| formula | case | method | ¹¹⁵In nuclear quadrupole coupling constant [MHz] | local spin population from Voronoi analysis [electrons] |
|---|---|---|---|---|
| bixbyite indium oxide | osmium on the indium site, charge +1, spin 1, on the In site with 6 O at a mean 2.18 Å, about Ci symmetry, nucleus: In with 6 O at 2.12 to 2.29 Å, 3.36 Å from the atom with the most spin, mean of 2 alike | PBEsol on HSE06 geometries | 159 | 0.014 |